cubic diamond (C), substitutional cadmium, most stable configuration of each charge state | DFT-r2SCAN | diagonal component of the isotropic elastic dipole tensor, P11 = P22 = P33 (charge state +1, EF at VBM, positive for lattice expansion) 42.5 eV
B2 RuAl, palladium atom occupying a ruthenium lattice site | RPBE (remark: not checked against measurements) | elastic dipole P, with Pij = P δij (positive for expansion of the host) 1.5 eV